Simulation summary

- rhombohedral Ca3La2 (R-3m): BEEF-vdW (remark: doubtful: it includes the strain energy of another functional's geometry) formation energy 0.02 eV/atom
- orthorhombic Bi2O5Sr2 (Pnma): r2SCAN+D3(BJ)-ATM formation energy -2.16 eV/atom
- orthorhombic Nb2NiV (Ama2): HSE06 formation energy -0.02 eV/atom
- tetragonal Ag3Mg2RhSc2 (I4/mmm): LDA formation energy -0.43 eV/atom
- SrSO2 (Aea2): SevenNet-0 (machine-learned potential) formation energy -1.85 eV/atom
- orthorhombic Al2Ni2Si2TaTi (Pmm2): optB86b-vdW formation energy -0.33 eV/atom
- Sr2CaP4 (Fdd2): SCAN (remark: doubtful: it includes the strain energy of another functional's geometry) formation energy -1.11 eV/atom
- monoclinic ordered RbCl0.8I0.2 (C2/m): PBEsol formation energy -1.90 eV/atom